crystal & symmetry & system & theory & remark & result \\
\hline
PtNb2Se6 & C2/m & - & r²SCAN+D3(BJ) & - & near-Fermi-level density of states (DOS, window half-width ≈ 0.2 eV) 0.509 states/eV per atom \\
Ba4Mg4AsP3O2 & Amm2, orthorhombic & -4.5% isotropic strain within the (010) plane & r²SCAN & doubtful: two programs disagree under PBEsol & E_strain 43.04 meV atom⁻¹ \\